Computed values

| Compound | Case | Theory | Remark | Initial-state part of the Zr 3d5/2 shift (relative to the substrate's own line) [eV] |
|---|---|---|---|---|
| clean m-ZrO2(-111) | surface Zr atom (bonded to 6 O and H; 1.4 Å below the adsorbate-free surface's top heavy atom; one of 3 alike) beside intact adsorbed Si2H6, coverage 0.75 per nm² | r2SCAN ΔSCF on r2SCAN+rVV10 geometries | its lab check passed, but had no case like this; at best metastable, as a reacted form is lower; less sure for a transition metal in a compound | -0.01 |